Sb₂Se₂S (R3̄m) was studied in r²SCAN+rVV10, where its formation energy equals -0.28 eV per atom.
ScBr₂O₆Cl (C2) was studied in HSE06, on the structure from LDA, of the electrons alone, at long wavelengths, where its refractive index in HSE06 equals 1.634 and its birefringence in HSE06 equals 0.253.